DFT results

1. ordered Sn₀.₃Si₀.₇ (space group I4̄m2): r2SCAN meta-GGA mass per unit volume 3.820 g/cm^3, mean nearest-neighbour distance 2.471 Å, lattice parameter a 4.060 Å, lattice constant c 29.15 Å, average distance from the Sn site to its 4 nearest neighbors 2.680 Å
2. Mo₂Ru (space group P4/mmm): r2SCAN meta-GGA mass per unit volume 10.76 g/cm^3, mean nearest-neighbour distance 2.680 Å, lattice parameter a 3.188 Å, lattice constant c 8.899 Å, average distance from the Mo site to its 8 nearest neighbors 2.702 Å
3. Cu₂ZrSeS₂ (space group Cm): HSE06 hybrid DFT mass per unit volume 5.011 g/cm^3, mean nearest-neighbour distance 2.356 Å, lattice parameter a 18.68 Å, unit cell dimension b 3.809 Å, lattice constant c 6.764 Å, β angle of the conventional unit cell 95.46 degrees
4. Au₅Sn (space group C2): DFT (PBEsol) mass per unit volume 17.08 g/cm^3, mean nearest-neighbour distance 2.889 Å, lattice parameter a 8.845 Å, unit cell dimension b 5.085 Å, lattice constant c 5.648 Å, β angle of the conventional unit cell 122.3 degrees; vs lab value: Au5Sn (ζ', hcp, R32): density = 17.08 g/cm³
5. CdZn₃W₄Se₁₆ (space group P2): DFT (PBEsol) mass per unit volume 7.100 g/cm^3, mean nearest-neighbour distance 2.434 Å, lattice parameter a 8.305 Å, unit cell dimension b 7.647 Å, lattice constant c 8.522 Å, β angle of the conventional unit cell 94.36 degrees
6. Ti₂Cr₃Mo (space group R3̄m): r2SCAN meta-GGA mass per unit volume 6.810 g/cm^3, mean nearest-neighbour distance 2.596 Å, lattice parameter a 4.894 Å, lattice constant c 12.26 Å, average bond length from Cr to its 6 closest atoms 2.460 Å, average bond length from Mo to its 6 closest atoms 2.484 Å
7. Pr₂Ag₂ZnHgGa₄ (space group C222): DFT (PBEsol) mass per unit volume 8.720 g/cm^3, mean nearest-neighbour distance 2.653 Å, lattice parameter a 6.118 Å, unit cell dimension b 10.68 Å, lattice constant c 6.080 Å, average distance from the Pr site to its 16 nearest neighbors 3.356 Å
8. CsNaSn2Sb2 (space group P-3m1): r2SCAN meta-GGA mass per unit volume 4.905 g/cm^3, mean nearest-neighbour distance 3.215 Å, lattice parameter a 5.467 Å, lattice constant c 8.330 Å, average distance from the Sn site to its 7 nearest neighbors 3.248 Å
9. RhCu₄Al₅ (space group P4/mmm): r2SCAN meta-GGA mass per unit volume 6.274 g/cm^3, mean nearest-neighbour distance 2.554 Å, lattice parameter a 2.959 Å, lattice constant c 14.88 Å, average distance from the Cu site to its 8 nearest neighbors 2.569 Å
10. Zn₂TiO₄ (space group Pbam): r2SCAN meta-GGA mass per unit volume 5.391 g/cm^3, mean nearest-neighbour distance 1.920 Å, lattice parameter a 5.177 Å, unit cell dimension b 9.326 Å, lattice constant c 3.096 Å, average distance from the Ti site to its 6 nearest neighbors 1.986 Å; vs lab value: Zn2TiO4 (spinel, Fd-3m): density = 5.12 g/cm³
11. Sr₂Fe₂OS₂Br₂ (space group I4/mmm): r2SCAN meta-GGA mass per unit volume 4.740 g/cm^3, mean nearest-neighbour distance 2.618 Å, lattice parameter a 4.314 Å, lattice constant c 19.83 Å, average distance from the Br site to its 4 nearest neighbors 3.049 Å
12. Ir₃Ga₂Al (space group P4/mmm): r2SCAN meta-GGA mass per unit volume 15.00 g/cm^3, mean nearest-neighbour distance 2.608 Å, lattice parameter a 3.014 Å, lattice constant c 9.055 Å, average distance from the Ir site to its 8 nearest neighbors 2.612 Å
13. HfSe₂Cl₂ (space group P1̄): r²SCAN+D3(BJ) mass per unit volume 5.370 g/cm^3, mean nearest-neighbour distance 2.454 Å, lattice parameter a 6.425 Å, unit cell dimension b 6.851 Å, lattice constant c 7.158 Å, average distance from the Hf site to its 8 nearest neighbors 2.665 Å
14. SrCaPBr (space group R3m): r2SCAN meta-GGA mass per unit volume 3.350 g/cm^3, mean nearest-neighbour distance 2.991 Å, lattice parameter a 4.350 Å, lattice constant c 21.65 Å, average distance from the P site to its 6 nearest neighbors 2.921 Å
15. SO₂ (space group Aea2): r²SCAN+D3(BJ) mass per unit volume 2.040 g/cm^3, mean nearest-neighbour distance 1.443 Å; vs lab value: SO2 (phase not stated): density = 1.928 g/cm³ (82 K)
16. ordered PtI₀.₅Br₁.₅ (space group P1): r2SCAN meta-GGA mass per unit volume 6.848 g/cm^3, mean nearest-neighbour distance 2.472 Å, lattice parameter a 6.350 Å, unit cell dimension b 6.741 Å, lattice constant c 8.778 Å, average bond length from I to its 2 closest atoms 2.593 Å